Computed values

crystal  symmetry  method  density of states within about 0.4 eV of the Fermi level [states/eV per atom]
Hf2Cr3Ir  P63/mmc  DFT-LDA  0.914